Relaxed structures from a DFT study of MoF6 adsorbed on Si-terminated tetragonal MoSi2(112) precovered with 3.2 N(CH3)2 per nm²

They can include metastable forms and reference structures, such as a clean host or a free molecule. Learned potentials proposed many of the starting structures, and made any amorphous part.

A slab (C8F6H24Mo25N4Si60, net moment 1.8 μB), relaxed in rev-vdW-DF2 with the first 48 atoms held:
127
Lattice="12.8556 0 0 -3.222 9.6417 0 0 0 30" pbc="T T F"
Si 3.178 3.18 6
Si 9.606 3.18 6
Si -0.039 6.394 6
Si 6.389 6.394 6
Si 3.172 9.608 6
Si 9.6 9.608 6
Si 5.609 2.397 6.673
Si 12.036 2.397 6.673
Si 2.392 5.611 6.673
Si 8.82 5.611 6.673
Si -0.825 8.825 6.673
Si 5.603 8.825 6.673
Mo 1.581 1.583 7.321
Mo 8.009 1.583 7.321
Mo 4.793 4.797 7.321
Mo 11.22 4.797 7.321
Mo 1.576 8.011 7.321
Mo 8.004 8.011 7.321
Si 3.982 0.769 7.968
Si 10.41 0.769 7.968
Si 0.765 3.983 7.968
Si 7.193 3.983 7.968
Si 3.977 7.197 7.968
Si 10.404 7.197 7.968
Si 3.196 3.199 8.641
Si 9.624 3.199 8.641
Si -0.02 6.413 8.641
Si 6.407 6.413 8.641
Si 3.191 9.627 8.641
Si 9.619 9.627 8.641
Mo 5.597 2.385 9.289
Mo 12.024 2.385 9.289
Mo 2.38 5.599 9.289
Mo 8.808 5.599 9.289
Mo -0.836 8.813 9.289
Mo 5.591 8.813 9.289
Si 1.57 1.571 9.937
Si 7.997 1.571 9.937
Si 4.781 4.785 9.937
Si 11.209 4.785 9.937
Si 1.564 7.999 9.937
Si 7.992 7.999 9.937
Si 4 0.787 10.609
Si 10.428 0.787 10.609
Si 0.784 4.001 10.609
Si 7.212 4.001 10.609
Si 3.995 7.215 10.609
Si 10.423 7.215 10.609
Mo 3.198 3.199 11.247
Mo 9.621 3.199 11.248
Mo 3.191 9.627 11.244
Mo -0.021 6.407 11.255
Mo 6.405 6.41 11.253
Mo 9.619 9.626 11.259
Si 5.613 2.411 11.842
Si 5.621 8.824 11.842
Si 12.033 2.415 11.886
Si 2.392 5.615 11.872
Si 8.834 5.615 11.874
Si -0.829 8.828 11.878
Si 1.588 1.572 12.744
Si 8.006 1.584 12.726
Si 1.57 7.992 12.726
Si 4.787 4.79 12.752
Si 11.21 4.775 12.806
Si 8.003 8.006 12.77
Mo 4.023 0.794 13.122
Mo 10.425 0.796 13.13
Mo 0.81 4.01 13.15
Mo 7.223 4.016 13.14
Mo 4.003 7.228 13.134
Mo 10.429 7.217 13.144
Si 3.19 3.126 13.826
Si -0.027 6.345 13.837
Si 6.355 6.39 13.833
Si 3.141 9.571 13.816
Si 9.617 9.569 13.843
Si 9.588 3.142 13.854
Si 5.756 2.348 14.391
Si 5.562 8.963 14.393
Si -0.618 2.305 14.509
Si 2.578 5.571 14.511
Si 8.836 5.693 14.504
Si -0.543 8.699 14.499
F 5.845 2.167 16.099
F 5.377 9.079 16.098
H 2.407 1.215 16.215
N 12.069 2.321 16.243
N 2.74 5.392 16.225
N 8.654 5.813 16.221
N -0.505 8.77 16.234
H -0.897 4.427 16.287
H 7.073 4.424 16.346
H 1.474 3.708 16.374
H 4.136 6.963 16.385
H 10.104 7.331 16.383
H 12.071 0.226 16.506
F 8.517 2.086 16.613
H -0.261 6.704 16.588
C 2.692 0.417 16.916
C 11.66 3.559 16.895
F 2.767 9.238 16.904
C 11.769 1.139 17.04
H 10.56 3.595 17.027
C 2.134 4.323 17
C 7.646 5.102 16.991
C 3.676 6.187 17.008
C 9.408 6.764 17.017
C -0.151 7.666 17.111
H 3.678 0.669 17.348
H 10.693 1.063 17.276
Mo 7.289 0.878 17.375
H 2.917 3.671 17.434
H 4.472 5.54 17.423
H 6.949 5.821 17.463
H 8.725 7.48 17.514
H 0.897 7.753 17.452
H 1.949 0.397 17.734
H 8.11 4.5 17.793
H 1.541 4.736 17.837
H 9.983 6.247 17.809
H -0.725 3.647 17.89
H 3.164 6.681 17.852
H 12.329 1.178 17.992
H -0.804 7.654 18.002
F 8.314 0.011 18.684
F 6.428 1.909 18.683

A slab (C8F6H24Mo25N4Si60, net moment 1.8 μB), relaxed in rev-vdW-DF2 with the first 48 atoms held:
127
Lattice="12.8556 0 0 -3.222 9.6417 0 0 0 30" pbc="T T F"
Si 3.178 3.18 6
Si 9.606 3.18 6
Si -0.039 6.394 6
Si 6.389 6.394 6
Si 3.172 9.608 6
Si 9.6 9.608 6
Si 5.609 2.397 6.673
Si 12.036 2.397 6.673
Si 2.392 5.611 6.673
Si 8.82 5.611 6.673
Si -0.825 8.825 6.673
Si 5.603 8.825 6.673
Mo 1.581 1.583 7.321
Mo 8.009 1.583 7.321
Mo 4.793 4.797 7.321
Mo 11.22 4.797 7.321
Mo 1.576 8.011 7.321
Mo 8.004 8.011 7.321
Si 3.982 0.769 7.968
Si 10.41 0.769 7.968
Si 0.765 3.983 7.968
Si 7.193 3.983 7.968
Si 3.977 7.197 7.968
Si 10.404 7.197 7.968
Si 3.196 3.199 8.641
Si 9.624 3.199 8.641
Si -0.02 6.413 8.641
Si 6.407 6.413 8.641
Si 3.191 9.627 8.641
Si 9.619 9.627 8.641
Mo 5.597 2.385 9.289
Mo 12.024 2.385 9.289
Mo 2.38 5.599 9.289
Mo 8.808 5.599 9.289
Mo -0.836 8.813 9.289
Mo 5.591 8.813 9.289
Si 1.57 1.571 9.937
Si 7.997 1.571 9.937
Si 4.781 4.785 9.937
Si 11.209 4.785 9.937
Si 1.564 7.999 9.937
Si 7.992 7.999 9.937
Si 4 0.787 10.609
Si 10.428 0.787 10.609
Si 0.784 4.001 10.609
Si 7.212 4.001 10.609
Si 3.995 7.215 10.609
Si 10.423 7.215 10.609
Mo 3.198 3.2 11.245
Mo 9.626 3.193 11.246
Mo -0.023 6.417 11.248
Mo 6.402 6.414 11.249
Mo 3.193 9.622 11.259
Mo 9.619 9.625 11.261
Si 12.042 2.401 11.832
Si 2.404 5.627 11.848
Si 5.606 2.407 11.874
Si 8.82 5.623 11.87
Si -0.815 8.823 11.882
Si 5.608 8.825 11.877
Si 1.586 1.584 12.741
Si 8.013 1.57 12.745
Si 11.215 4.788 12.749
Si 4.788 4.777 12.773
Si 1.565 8.016 12.774
Si 8.001 7.996 12.773
Mo 4.006 0.801 13.142
Mo 10.451 0.796 13.149
Mo 0.795 4.014 13.106
Mo 7.232 4.008 13.119
Mo 10.424 7.211 13.137
Mo 4 7.225 13.165
Si 9.612 3.143 13.821
Si 3.167 3.152 13.846
Si 6.388 6.339 13.832
Si -0.07 6.391 13.836
Si 3.169 9.591 13.847
Si 9.607 9.595 13.84
Si -0.722 2.445 14.369
Si 2.396 5.613 14.406
Si 5.803 2.376 14.484
Si 9.007 5.512 14.497
Si 5.74 8.821 14.51
Si -0.851 8.945 14.523
F -0.59 2.509 16.07
F 2.148 5.446 16.104
N 5.707 2.515 16.212
H 5.975 4.61 16.203
N 9.008 5.423 16.226
N 5.708 8.784 16.24
H 1.114 7.972 16.275
N -0.785 8.908 16.265
H 10.28 0.75 16.418
H 8.451 3.392 16.42
H 4.365 7.163 16.353
H 9.47 7.464 16.359
H 0.584 0.225 16.614
H 5.469 0.461 16.577
F 2.122 2.804 16.669
F -0.58 5.125 16.695
C 5.52 3.825 16.826
H 4.446 4.057 16.96
C 8.903 4.203 17.011
C 9.36 6.59 17.015
C 4.902 7.856 17.016
C 0.294 8.222 16.965
C 9.683 0.083 17.055
C 5.265 1.425 17.063
C -1.773 9.474 17.168
H 4.182 1.488 17.276
Mo 0.791 3.982 17.304
H 9.897 3.876 17.369
H -0.068 7.284 17.418
H 10.313 6.434 17.553
H 4.154 8.396 17.629
H 1.877 0.667 17.747
H 9.004 0.705 17.67
H 5.537 7.265 17.703
H 7.145 9.192 17.742
H 5.998 3.848 17.821
H 8.571 6.807 17.762
H 0.7 8.854 17.772
H 8.264 4.374 17.896
H -2.128 8.713 17.887
H 5.812 1.45 18.023
F -0.079 2.951 18.612
F 1.652 4.977 18.637

A slab (C8F6H24Mo25N4Si60, net moment 1.8 μB), relaxed in rev-vdW-DF2 with the first 48 atoms held:
127
Lattice="12.8556 0 0 -3.222 9.6417 0 0 0 30" pbc="T T F"
Si 3.178 3.18 6
Si 9.606 3.18 6
Si -0.039 6.394 6
Si 6.389 6.394 6
Si 3.172 9.608 6
Si 9.6 9.608 6
Si 5.609 2.397 6.673
Si 12.036 2.397 6.673
Si 2.392 5.611 6.673
Si 8.82 5.611 6.673
Si -0.825 8.825 6.673
Si 5.603 8.825 6.673
Mo 1.581 1.583 7.321
Mo 8.009 1.583 7.321
Mo 4.793 4.797 7.321
Mo 11.22 4.797 7.321
Mo 1.576 8.011 7.321
Mo 8.004 8.011 7.321
Si 3.982 0.769 7.968
Si 10.41 0.769 7.968
Si 0.765 3.983 7.968
Si 7.193 3.983 7.968
Si 3.977 7.197 7.968
Si 10.404 7.197 7.968
Si 3.196 3.199 8.641
Si 9.624 3.199 8.641
Si -0.02 6.413 8.641
Si 6.407 6.413 8.641
Si 3.191 9.627 8.641
Si 9.619 9.627 8.641
Mo 5.597 2.385 9.289
Mo 12.024 2.385 9.289
Mo 2.38 5.599 9.289
Mo 8.808 5.599 9.289
Mo -0.836 8.813 9.289
Mo 5.591 8.813 9.289
Si 1.57 1.571 9.937
Si 7.997 1.571 9.937
Si 4.781 4.785 9.937
Si 11.209 4.785 9.937
Si 1.564 7.999 9.937
Si 7.992 7.999 9.937
Si 4 0.787 10.609
Si 10.428 0.787 10.609
Si 0.784 4.001 10.609
Si 7.212 4.001 10.609
Si 3.995 7.215 10.609
Si 10.423 7.215 10.609
Mo 3.198 3.2 11.245
Mo 9.626 3.193 11.245
Mo -0.023 6.417 11.249
Mo 6.402 6.414 11.25
Mo 3.193 9.621 11.258
Mo 9.619 9.625 11.26
Si 12.042 2.401 11.831
Si 2.404 5.627 11.848
Si 5.605 2.407 11.875
Si 8.819 5.623 11.871
Si -0.816 8.823 11.883
Si 5.609 8.825 11.877
Si 1.586 1.584 12.741
Si 8.014 1.569 12.743
Si 11.216 4.788 12.748
Si 4.788 4.777 12.774
Si 1.565 8.016 12.773
Si 8 7.995 12.773
Mo 4.006 0.8 13.143
Mo 10.452 0.797 13.149
Mo 0.795 4.015 13.106
Mo 7.232 4.006 13.12
Mo 10.424 7.211 13.138
Mo 4.001 7.225 13.164
Si 9.613 3.141 13.819
Si 3.167 3.151 13.848
Si 6.388 6.338 13.834
Si -0.07 6.392 13.837
Si 3.169 9.588 13.844
Si 9.607 9.594 13.838
Si -0.719 2.444 14.369
Si 2.399 5.612 14.405
Si 5.813 2.368 14.485
Si 9.017 5.502 14.499
Si 5.739 8.822 14.509
Si -0.855 8.943 14.528
F -0.585 2.514 16.069
F 2.155 5.451 16.104
N 5.718 2.489 16.213
H 6.06 4.572 16.236
N 9.02 5.406 16.227
N 5.705 8.792 16.239
H 1.058 7.925 16.318
N -0.818 8.903 16.271
H 10.28 0.755 16.414
H 8.526 3.358 16.416
H 4.35 7.181 16.356
H 9.412 7.461 16.371
H 5.393 0.44 16.538
H 0.552 0.238 16.585
F 2.128 2.817 16.683
F -0.575 5.137 16.679
C 5.583 3.794 16.851
C 5.244 1.4 17.049
H 4.519 4.061 16.998
C 8.963 4.178 17.006
C 9.341 6.578 17.021
C 4.893 7.87 17.018
C 0.242 8.216 16.996
C 9.685 0.088 17.052
C -1.815 9.488 17.154
H 4.169 1.507 17.285
H 9.971 3.877 17.346
Mo 0.791 3.997 17.305
H 10.305 6.452 17.546
H -0.144 7.301 17.477
H 4.151 8.416 17.632
H 1.833 0.685 17.73
H 9.011 0.71 17.672
H 5.525 7.275 17.703
H 7.15 9.194 17.735
H 6.07 3.782 17.841
H 8.555 6.762 17.779
H 0.659 8.863 17.786
H 8.333 4.324 17.901
H -2.185 8.738 17.876
H 5.809 1.378 17.999
F -0.09 2.976 18.612
F 1.639 5.003 18.638

A slab (C8F6H24Mo25N4Si60, net moment 0.5 μB), relaxed in rev-vdW-DF2 with the first 48 atoms held:
127
Lattice="12.8556 0 0 -3.222 9.6417 0 0 0 30" pbc="T T F"
Si 3.178 3.18 6
Si 9.606 3.18 6
Si -0.039 6.394 6
Si 6.389 6.394 6
Si 3.172 9.608 6
Si 9.6 9.608 6
Si 5.609 2.397 6.673
Si 12.036 2.397 6.673
Si 2.392 5.611 6.673
Si 8.82 5.611 6.673
Si -0.825 8.825 6.673
Si 5.603 8.825 6.673
Mo 1.581 1.583 7.321
Mo 8.009 1.583 7.321
Mo 4.793 4.797 7.321
Mo 11.22 4.797 7.321
Mo 1.576 8.011 7.321
Mo 8.004 8.011 7.321
Si 3.982 0.769 7.968
Si 10.41 0.769 7.968
Si 0.765 3.983 7.968
Si 7.193 3.983 7.968
Si 3.977 7.197 7.968
Si 10.404 7.197 7.968
Si 3.196 3.199 8.641
Si 9.624 3.199 8.641
Si -0.02 6.413 8.641
Si 6.407 6.413 8.641
Si 3.191 9.627 8.641
Si 9.619 9.627 8.641
Mo 5.597 2.385 9.289
Mo 12.024 2.385 9.289
Mo 2.38 5.599 9.289
Mo 8.808 5.599 9.289
Mo -0.836 8.813 9.289
Mo 5.591 8.813 9.289
Si 1.57 1.571 9.937
Si 7.997 1.571 9.937
Si 4.781 4.785 9.937
Si 11.209 4.785 9.937
Si 1.564 7.999 9.937
Si 7.992 7.999 9.937
Si 4 0.787 10.609
Si 10.428 0.787 10.609
Si 0.784 4.001 10.609
Si 7.212 4.001 10.609
Si 3.995 7.215 10.609
Si 10.423 7.215 10.609
Mo 3.195 3.194 11.246
Mo 3.189 9.625 11.25
Mo 9.621 3.195 11.256
Mo -0.018 6.41 11.253
Mo 6.407 6.408 11.252
Mo 9.612 9.625 11.252
Si 5.616 2.406 11.847
Si 5.607 8.841 11.845
Si 12.044 2.402 11.869
Si 2.392 5.618 11.864
Si 8.819 5.622 11.883
Si -0.818 8.829 11.867
Si 8.013 1.58 12.728
Si 4.778 4.8 12.733
Si 1.582 1.56 12.772
Si 11.233 4.783 12.754
Si 1.576 7.998 12.778
Si 8.017 7.989 12.757
Mo 4.018 0.8 13.146
Mo 0.799 3.999 13.136
Mo -2.411 7.224 13.144
Mo 4.008 7.228 13.132
Mo 10.449 0.811 13.165
Mo 7.222 4.014 13.151
Si 3.177 3.169 13.822
Si 9.626 3.154 13.835
Si -0.021 6.342 13.843
Si 3.195 9.585 13.842
Si 9.62 9.565 13.838
Si 6.401 6.334 13.856
Si 5.681 2.402 14.301
Si 5.763 8.748 14.292
Si -0.614 2.345 14.511
Si 2.553 5.549 14.484
Si 9.109 5.496 14.515
Si -0.65 8.771 14.497
N -0.736 2.354 16.23
N 8.849 5.535 16.231
N 2.672 5.59 16.215
N -0.58 8.766 16.22
H 3.57 1.014 16.325
H 8.93 7.643 16.295
H 2.554 7.698 16.282
H 11.18 0.47 16.394
H 0.172 4.255 16.394
H 8.666 3.447 16.507
H 2.621 3.505 16.548
H -1.511 6.878 16.452
C 8.512 6.802 16.869
C 2.889 6.857 16.907
H 7.41 6.935 16.923
C 3.198 0.225 16.993
C 11.431 1.341 17.016
C -0.391 3.539 17.01
C 2.957 4.427 17.046
H 7.25 4.391 17.05
C 8.358 4.389 16.985
C -1.034 7.663 17.057
H 3.959 7.015 17.151
H 4.042 4.335 17.25
H 10.492 1.741 17.445
H -1.301 4.041 17.384
H -0.185 7.217 17.602
H 0.812 9.517 17.628
H 2.43 0.657 17.662
H 2.316 6.866 17.849
H -1.761 8.016 17.808
H 12.068 1.012 17.857
H 0.22 3.26 17.884
H 8.914 6.833 17.894
H 8.77 4.415 18.006
H 2.428 4.512 18.009
F 10.746 5.581 19.122
F 0.535 5.578 19.234
F -0.843 3.678 20.412
Mo -0.846 5.542 20.529
F -0.845 7.41 20.513
F 10.625 5.506 21.765
F 0.425 5.506 21.88

A slab (C8H24Mo24N4Si60), relaxed in rev-vdW-DF2 with the first 48 atoms held:
120
Lattice="12.8556 0 0 -3.222 9.6417 0 0 0 30" pbc="T T F"
Si 3.178 3.18 6
Si 9.606 3.18 6
Si -0.039 6.394 6
Si 6.389 6.394 6
Si 3.172 9.608 6
Si 9.6 9.608 6
Si 5.609 2.397 6.673
Si 12.036 2.397 6.673
Si 2.392 5.611 6.673
Si 8.82 5.611 6.673
Si -0.825 8.825 6.673
Si 5.603 8.825 6.673
Mo 1.581 1.583 7.321
Mo 8.009 1.583 7.321
Mo 4.793 4.797 7.321
Mo 11.22 4.797 7.321
Mo 1.576 8.011 7.321
Mo 8.004 8.011 7.321
Si 3.982 0.769 7.968
Si 10.41 0.769 7.968
Si 0.765 3.983 7.968
Si 7.193 3.983 7.968
Si 3.977 7.197 7.968
Si 10.404 7.197 7.968
Si 3.196 3.199 8.641
Si 9.624 3.199 8.641
Si -0.02 6.413 8.641
Si 6.407 6.413 8.641
Si 3.191 9.627 8.641
Si 9.619 9.627 8.641
Mo 5.597 2.385 9.289
Mo 12.024 2.385 9.289
Mo 2.38 5.599 9.289
Mo 8.808 5.599 9.289
Mo -0.836 8.813 9.289
Mo 5.591 8.813 9.289
Si 1.57 1.571 9.937
Si 7.997 1.571 9.937
Si 4.781 4.785 9.937
Si 11.209 4.785 9.937
Si 1.564 7.999 9.937
Si 7.992 7.999 9.937
Si 4 0.787 10.609
Si 10.428 0.787 10.609
Si 0.784 4.001 10.609
Si 7.212 4.001 10.609
Si 3.995 7.215 10.609
Si 10.423 7.215 10.609
Mo 3.196 3.193 11.243
Mo -0.019 6.41 11.249
Mo 9.621 3.196 11.259
Mo 6.407 6.407 11.253
Mo 3.189 9.624 11.251
Mo 9.612 9.626 11.256
Si 5.616 2.403 11.846
Si 5.607 8.84 11.845
Si 12.042 2.404 11.871
Si 2.393 5.618 11.861
Si 8.819 5.623 11.877
Si -0.819 8.828 11.864
Si 8.013 1.579 12.729
Si 4.779 4.795 12.734
Si 1.586 1.562 12.76
Si 11.233 4.782 12.755
Si 1.576 7.997 12.773
Si 8.018 7.992 12.754
Mo 4.017 0.796 13.149
Mo 0.806 4.003 13.137
Mo -2.412 7.223 13.144
Mo 4.008 7.225 13.138
Mo 10.447 0.809 13.164
Mo 7.223 4.015 13.152
Si 3.182 3.159 13.817
Si 9.631 3.155 13.84
Si -0.016 6.34 13.833
Si 3.193 9.583 13.844
Si 9.633 9.57 13.839
Si 6.401 6.337 13.851
Si 5.686 2.397 14.301
Si 5.771 8.749 14.291
Si -0.575 2.321 14.501
Si 2.566 5.542 14.481
Si 9.084 5.509 14.497
Si -0.625 8.736 14.49
N -0.729 2.367 16.236
N 2.687 5.528 16.221
N 8.832 5.571 16.23
N -0.548 8.719 16.227
H 3.496 1.01 16.32
H -0.127 4.384 16.342
H 3.123 7.587 16.309
H 9.084 7.662 16.282
H 11.432 0.388 16.441
H 2.218 3.487 16.487
H 8.426 3.516 16.494
H -1.389 6.796 16.451
C 8.576 6.864 16.846
C -0.683 3.643 16.936
C 3.168 6.693 16.947
H 7.489 7.096 16.865
C 3.213 0.188 16.992
C 11.451 1.333 17
C 2.688 4.321 17.03
C 8.186 4.486 16.951
H 7.079 4.592 16.952
H 11.154 4.044 17.114
C -0.902 7.577 17.052
H 10.4 1.61 17.227
H 3.72 4.021 17.304
H 4.217 6.564 17.283
H -0.003 7.141 17.53
H 0.89 9.523 17.563
H 2.465 0.567 17.715
H 2.545 6.871 17.844
H -0.184 3.528 17.916
H 8.943 6.877 17.889
H -1.6 7.877 17.857
H 11.973 1.165 17.96
H 2.123 4.48 17.966
H 8.53 4.473 18.001
